First-principles data

1. RuAsN(100) (No. 31), 7.1 Å thick: r²SCAN electronic DOS in a window of about ±0.2 eV centered on the Fermi energy 0.481 states/eV per atom
2. SnGeSi4 (Imm2): GLLB-SC CBM effective mass 0.29 m_0
3. titanium monosilicide (No. 65), neutral missing Ti atom, 32 atoms/cell: GGA-PBEsol electronic DOS in a window of about ±0.4 eV centered on the Fermi energy 0.646 states/eV per atom
4. YCuTe2(11-20) (No. 156), 6.4 Å thick: LDA ionization potential (IP) 4.66 eV
5. ZrTiGe2Si2 (No. 22): GGA-PBE B0 122 GPa
6. Fe2CoPd(110) (No. 123), 7.6 Å thick: GGA-PBEsol electronic DOS in a window of about ±0.2 eV centered on the Fermi energy 0.901 states/eV per atom, maximum site-projected spin moment 2.947 μ_B
7. In2AlGaSb4 (No. 82): r²SCAN (remark: doubtful: it includes the strain energy of another functional's geometry) mixing enthalpy with respect to I-42d InGaSb2 and I-42d InAlSb2 1.032 meV per atom
8. α-gallium(III) oxide(0001), 9.0 Å thick: HSE06@PBE computed energy band gap 4.54 eV [lab value: bulk Ga2O3 (α, corundum, R-3c): band gap = 5.1 eV]
9. α-stannous oxide (No. 129), two-dimensional structure, 1 monolayer: PBE+D3(BJ) E_f -1.24 eV atom⁻¹
10. YInAl10N12 (No. 2): LAK computed energy band gap 4.54 eV
11. BiSbSeTe2 (No. 160): PBE+D3(BJ) cell parameter a 4.246 Å, c lattice constant 29.65 Å
12. TiSn3O8 (No. 148): LAK (remark: doubtful: it includes the strain energy of another functional's geometry) E_f -2.23 eV atom⁻¹